Carbon interstitial at the 30-degree Si-core basal-plane Shockley partial in SiC (space group P6₃mc) (4H polytype, Burgers vector 1/3⟨1-100⟩, line along ⟨11-20⟩, glide plane (0001), core structure: glide set, with its core atoms paired along the line, one defect per 12.3 Å of line) was studied in HSE06 on r2SCAN geometries (remark: the same calculation in r2SCAN missed its lab check in Si), where its Eb to the dislocation (Eb > 0 attractive), EF at midgap, q_core = +1, q_bulk = 0 equals 2.29 eV, its defect–dislocation binding energy for q = +2, positive for attraction equals 2.35 eV, its defect–dislocation binding energy for q = +1, positive for attraction equals 2.34 eV, its defect–dislocation binding energy for q = 0, positive for attraction equals 2.26 eV and its defect–dislocation binding energy for q = -1, positive for attraction equals 2.64 eV.

Zn substituting for Ga at the Ga core of a 90° Shockley partial in GaAs (space group F4̄3m) (Burgers vector 1/6⟨112⟩, line along ⟨110⟩, glide plane (111), core structure: glide set, with the double-period reconstruction, one defect per 16.0 Å of line) was studied in dielectric-dependent r2SCAN hybrid on r2SCAN geometries (remark: the same calculation in r2SCAN missed its lab check in Si; includes the potential of a charged line, which depends on the cell), where its Eb to the dislocation (Eb > 0 attractive), EF at midgap, q_core = +1, q_bulk = -1 equals 0.19 eV.

Within r2SCAN on PBEsol geometries, substitutional Fe on the Ir site at the 1/2⟨110⟩ edge dislocation in Ir (space group Fm3̄m) (Burgers vector 1/2⟨110⟩, line along ⟨112⟩, glide plane (111), one defect per 9.4 Å of line) (remark: this method missed its lab check in other metals) is found to have a defect–dislocation binding energy, positive for attraction of 0.44 eV.

Gallium replacing germanium at the Shockley partial of 30° character in Ge (space group Fd3̄m) (Burgers vector 1/6⟨112⟩, line along ⟨110⟩, glide plane (111), core structure: glide set, with its core atoms paired along the line, one defect per 16.1 Å of line) was studied in HSE06 on r2SCAN geometries (remark: the same calculation in r2SCAN missed its lab check in Si; an electronic state is unsure), where its binding energy to the dislocation (positive = attractive) at a Fermi level 0.11 eV above the VBM equals 0.19 eV and its binding energy to the dislocation (positive = attractive) at a Fermi level 0.61 eV above the VBM equals 0.19 eV.

Lanthanum interstitial at the 90° Shockley partial in Si (space group Fd3̄m) (Burgers vector 1/6⟨112⟩, line along ⟨110⟩, glide plane (111), core structure: glide set, with the double-period reconstruction, one defect per 15.4 Å of line) was studied in r2SCAN (remark: this method missed its lab check), where its defect–dislocation binding energy for q = +1, positive for attraction equals 2.81 eV.

Interstitial B at the 1/2⟨111⟩ edge dislocation in W (space group Im-3m) (Burgers vector 1/2⟨111⟩, line along ⟨112⟩, glide plane (110), one defect per 7.7 Å of line) was studied in PBEsol (remark: the same calculation in r2SCAN missed its lab check), where its defect–dislocation binding energy, positive for attraction equals 2.81 eV.

Within r2SCAN, Ga-site Fe at a c-type TSD in GaN (space group P6₃mc) (Burgers vector [0001], line along [0001], lowest core structure found, one defect per 10.4 Å of line) (remark: this method missed its lab check in Si; an electronic state is unsure) is found to have an Eb to the dislocation (Eb > 0 attractive), EF at midgap, q_core = +1, q_bulk = 0 of 1.14 eV, a defect–dislocation binding energy for q = +1, positive for attraction of 2.32 eV and a defect–dislocation binding energy for q = 0, positive for attraction of 0.98 eV.

Within PBEsol, Ag replacing Mo at a ⟨100⟩ dislocation of edge character in Mo (space group Im3̄m) (Burgers vector ⟨100⟩, line along ⟨011⟩, glide plane (011), one defect per 8.9 Å of line) (remark: the same calculation in r2SCAN missed its lab check in other metals) is found to have a defect–dislocation binding energy, positive for attraction of 1.31 eV.